formula & symmetry & system & theory & phonon thermal conductivity in the direction of highest conductivity at 300 K from HSE06 Boltzmann transport calculations [W/(m·K)] & Tr(κ_L)/3 of the isotope-pure crystal at 300 K from the phonon Boltzmann equation with HSE06 [W/(m·K)] & 4-phonon scattering normalised by total scattering for heat-transporting modes at 300 K (phonon Boltzmann equation, HSE06 hybrid DFT) [%] & phonon mean-free-path at a normalised accumulated thermal conductivity of 0.5 at 300 K (Peierls–Boltzmann equation, HSE06) [nm] & lattice contribution to the a-axis thermal conductivity at 300 K (HSE06 + BTE) [W/(m·K)] & b-axis lattice thermal conductivity at 300 K (HSE06, phonon BTE) [W/(m·K)] \\
\hline
BiB3O6 (BIBO) & No. 5 & temperature: 300 & HSE06 & 6.60 & 3.80 & 29.0 & 9.6 & 6.35 & 3.23 \\